Simulation summary

According to DFT-HSE06, a neutral O interstitial in CaBi2ZrO6 (space group R3) (30-atom cell) has a largest shift of a host atom of 0.481 Å.

At the DFT-r2SCAN level, a neutral Hf vacancy (next to 4 C and 2 N) in Hf5C4N (space group C2/m) (30-atom cell, from the pure elements) shows a formation energy of 7.53 eV.